First-principles data

BaF5Gd (No. 15); r2SCAN meta-GGA; rms displacement at 298 K (Ba, a): 0.086 Å; rms displacement at 298 K (Ba, b): 0.095 Å; rms displacement at 298 K (Ba, c): 0.102 Å; rms displacement at 298 K (Gd, a): 0.077 Å; rms displacement at 298 K (Gd, b): 0.079 Å; rms displacement at 298 K (Gd, c): 0.077 Å
Sr2Sn(OH)8 (P21/c); r2SCAN meta-GGA; rms displacement at 298 K (O, a): 0.105 Å; rms displacement at 298 K (O, b): 0.108 Å; rms displacement at 298 K (O, c): 0.110 Å; rms displacement at 298 K (H, a): 0.153 Å; rms displacement at 298 K (H, b): 0.174 Å; rms displacement at 298 K (H, c): 0.170 Å
LiMnPO4 (Cmcm); r2SCAN+U; rms displacement at 298 K (Li, a): 0.156 Å; rms displacement at 298 K (Li, b): 0.106 Å; rms displacement at 298 K (Li, c): 0.107 Å; rms displacement at 298 K (Mn, a): 0.089 Å; rms displacement at 298 K (Mn, b): 0.078 Å; rms displacement at 298 K (Mn, c): 0.077 Å
H4PdSr2 (No. 62); r2SCAN meta-GGA; rms displacement at 298 K (Sr, a): 0.101 Å; rms displacement at 298 K (Sr, b): 0.104 Å; rms displacement at 298 K (Sr, c): 0.102 Å; rms displacement at 298 K (Pd, a): 0.099 Å; rms displacement at 298 K (Pd, b): 0.100 Å; rms displacement at 298 K (Pd, c): 0.100 Å